First-principles data

Formula, Symmetry, Case, Theory, Remark, Formation energy [eV]
monoclinic WSSe, Pm, "neutral Se vacancy defect (Vac_Se) (site 4 of 4), 24-atom cell, chemical potentials of the pure elements", PET-OMAD-S (machine-learned potential), doubtful: it includes the strain energy of another functional's geometry, 2.98
phenacite-type germanium nitride, -, "neutral O interstitial (O_i), 28-atom cell, Ge-rich growth conditions", GGA-PBEsol, -, 0.96
orthorhombic palladium silicide, Pnma, "neutral Si vacancy defect (Vac_Si), 24-atom cell, Pd-rich growth conditions", PET-OMat-S (machine-learned potential), -, -0.13
tetragonal In2AlSbAs2, I-4m2, "neutral Al vacancy defect (Vac_Al), biaxially strained by -3% in the (001) plane (ordered-cell indices), supercell of 30 atoms, chemical potentials of the pure elements", PBE+D3(BJ), doubtful: it includes the strain energy of another functional's geometry, 2.98
tetragonal niobium diarsenide, I4/mmm, "neutral Nb vacancy defect (Vac_Nb), 27-atom cell, Nb-rich growth conditions", GGA-PBE, doubtful: it includes the strain energy of another functional's geometry, 2.02
CsBaSb4, Pm, "neutral B interstitial, 36-atom cell, from the pure elements", PET-OMAD-S (machine-learned potential), doubtful, 1.87
monoclinic ordered Ga0.2Al0.8P, Cm, "neutral Cu interstitial (Cu_i), 30-atom cell, chemical potentials of the pure elements", GGA-PBE, -, 1.87
monoclinic Sr3Zn4Sb4, C2/m, "neutral Zn vacancy defect (Vac_Zn), 33-atom cell, chemical potentials of the pure elements", PET-OMat-S (machine-learned potential), -, -0.59
Ga3AlP4, Pmm2, "neutral Al vacancy, 32-atom cell, from the pure elements", SevenNet-0 (machine-learned potential), -, 3.36
triclinic In4Ga3As7, P1, "neutral Ga-on-As antisite (Ga_As) (next to 1 Ga and 3 In), 28-atom cell, chemical potentials of the pure elements", AM05, doubtful: it includes the strain energy of another functional's geometry, 1.92
cubic lead metasilicate, Pm-3m, "neutral O vacancy defect (Vac_O), 40-atom cell, chemical potentials of the pure elements", LAK, doubtful: it includes the strain energy of another functional's geometry, 5.60
MgZn3F8, Immm, "neutral Zn vacancy (site 1 of 2), 36-atom cell, from the pure elements", SevenNet-0 (machine-learned potential), -, 7.31